DFT results

With r2SCAN+rVV10, we obtain for the strontium cadmium oxide SrCd5O6 (space group No. 12) a formation energy of -1.6 eV per atom.